FeNiCu2 [I-4m2] by GGA-PBEsol → local orbital moment on the most magnetic species 0.071 μ_B, VRH shear modulus G 72.36 GPa, aggregate Young's modulus Y (VRH) 192.5 GPa, C11 237.2 GPa, C12 165.3 GPa, C13 162.2 GPa